Computed values

| Compound | Space group | Case | Functional | Remark | Result |
|---|---|---|---|---|---|
| HfTe5 | Cmcm, orthorhombic | inner-shell 4f electrons of Hf atoms, reference: hafnium, in space group 194 | DFT (r2SCAN) | - | binding energy relative to the Fermi level 15.61 eV; core-level ΔE_b 1.41 eV; initial-state core-level shift 1.19 eV; screening correction to the initial-state core-level shift 0.22 eV |
| famatinite Cu3SbS4 | I-42m | Sb 3d core level, reference: antimony, in space group 166 | DFT (r2SCAN) | - | binding energy relative to the Fermi level 529.33 eV; core-level ΔE_b 1.13 eV; initial-state core-level shift 1.05 eV; screening correction to the initial-state core-level shift 0.09 eV |
| Sr4Nb3VO12 | Im-3m, cubic | inner-shell 3d electrons of Sr atoms, reference: strontium, in space group 225 | DFT (r2SCAN) | - | binding energy relative to the Fermi level 134.88 eV; core-level ΔE_b 0.68 eV; initial-state core-level shift -0.44 eV; screening correction to the initial-state core-level shift 1.12 eV |
| VFe | Pm-3m | V 2p core level, reference: vanadium, in space group 229 | DFT (r2SCAN) | - | binding energy relative to the Fermi level 512.72 eV; core-level ΔE_b 0.62 eV; initial-state core-level shift 0.73 eV; screening correction to the initial-state core-level shift -0.11 eV |
| Ti4C3N | Pm-3m | N 1s core level, reference: TiN, in space group 225 | DFT (r2SCAN) | - | binding energy relative to the Fermi level 396.66 eV; core-level ΔE_b -0.51 eV; initial-state core-level shift -0.44 eV; screening correction to the initial-state core-level shift -0.06 eV |
| V5S4 | I4/m, tetragonal | inner-shell 2p electrons of V atoms, reference: vanadium, in space group 229 | DFT (r2SCAN) | - | binding energy relative to the Fermi level 512.20 eV; core-level ΔE_b 0.10 eV; initial-state core-level shift 0.35 eV; screening correction to the initial-state core-level shift -0.26 eV |
| Ta8CN7 | Fm-3m | N 1s core level, reference: TiN, in space group 225 | DFT (r2SCAN) | - | binding energy relative to the Fermi level 398.33 eV; core-level ΔE_b 1.16 eV; initial-state core-level shift 1.24 eV; screening correction to the initial-state core-level shift -0.08 eV |
| NiSi | Pmmn, orthorhombic | inner-shell 2p electrons of Si atoms, reference: silicon, in space group 227 | DFT (r2SCAN) | - | binding energy relative to the Fermi level 99.72 eV; core-level ΔE_b 0.93 eV; initial-state core-level shift 1.28 eV; screening correction to the initial-state core-level shift -0.35 eV |
| Y5Pt2In4 | Pbam, orthorhombic | inner-shell 3d electrons of In atoms, reference: indium, in space group 139 | DFT (r2SCAN) | - | binding energy relative to the Fermi level 443.52 eV; core-level ΔE_b -0.38 eV; initial-state core-level shift -0.34 eV; screening correction to the initial-state core-level shift -0.04 eV |
| CoNiSi4 | P4/mmm, tetragonal | inner-shell 2p3/2 electrons of Co atoms | hybrid DFT (HSE06) | The crystal has few states at the Fermi level, so the lifted electron may raise that level in the supercell, and the energy with it. In r2SCAN such crystals' lines lay up to 0.8 eV above those with the electron taken out | binding energy relative to the Fermi level 777.06 eV |
| D011 NiAl3 | - | inner-shell 2p electrons of Al atoms, reference: aluminium, in space group 225 | DFT (r2SCAN) | - | binding energy relative to the Fermi level 72.48 eV; core-level ΔE_b -0.22 eV; initial-state core-level shift -0.37 eV; screening correction to the initial-state core-level shift 0.15 eV |
| TiAu4 | I4/m, tetragonal | inner-shell 2p electrons of Ti atoms, reference: titanium, in space group 194 | DFT (r2SCAN) | - | binding energy relative to the Fermi level 453.80 eV; core-level ΔE_b 0.00 eV; initial-state core-level shift 1.24 eV; screening correction to the initial-state core-level shift -1.24 eV |
| PdSe | P42/m, tetragonal | inner-shell 3d electrons of Pd atoms, reference: palladium, in space group 225 | DFT (r2SCAN) | - | binding energy relative to the Fermi level 336.10 eV; core-level ΔE_b 1.02 eV; initial-state core-level shift 0.05 eV; screening correction to the initial-state core-level shift 0.97 eV |
| B1 LaBi | - | inner-shell 4f7/2 electrons of Bi atoms | hybrid DFT (HSE06) | The crystal has few states at the Fermi level, so the lifted electron may raise that level in the supercell, and the energy with it. In r2SCAN such crystals' lines lay up to 0.8 eV above those with the electron taken out | binding energy relative to the Fermi level 154.82 eV |
| CrB-type YSi | - | inner-shell 2p electrons of Si atoms, reference: silicon, in space group 227 | DFT (r2SCAN) | - | binding energy relative to the Fermi level 98.56 eV; core-level ΔE_b -0.23 eV; initial-state core-level shift 0.15 eV; screening correction to the initial-state core-level shift -0.39 eV |
| SrCa2Rh | Cmcm, orthorhombic | inner-shell 2p electrons of Ca atoms, reference: calcium, in space group 225 | DFT (r2SCAN) | - | binding energy relative to the Fermi level 345.53 eV; core-level ΔE_b -0.67 eV; initial-state core-level shift -1.01 eV; screening correction to the initial-state core-level shift 0.34 eV |